1. B substituting for Si at the Σ3 (112)[1-10] symmetric tilt grain boundary in fluorite CoSi2, 0.96 solute atoms per nm²: r²SCAN shortest B-Co distance 1.95 Å, shortest B-Si distance 2.28 Å, Bader charge of the B solute -0.30 e, expansion normal to the boundary, relative to the clean one -0.05 Å